crystal & system & theory & remark & log₁₀ of the forward rate constant k_f (s⁻¹) at 200 °C & log₁₀ of the forward rate constant k_f (s⁻¹) at 300 °C & log₁₀ of the forward rate constant k_f (s⁻¹) at 400 °C \\
\hline
reaction H2* → 2 H* on Ru(0001) precovered with 2.9 tmm per nm² & 1.02 nm² cell, tmm: trimethylenemethane & harmonic transition-state theory on RPBE//rev-vdW-DF2 & an adsorbed state may be short-lived & 12.8 & 12.8 & 12.9 \\